{"compound": "Ti at the Σ19 (331)[1-10] symmetric tilt grain boundary in fcc Cu", "system": "0.9 solute atoms per nm²", "method": "r²SCAN", "remark": "this method missed its lab check", "min. E_seg, E(most stable segregation site) − E(most stable site in bulk Cu) [eV]": -0.36}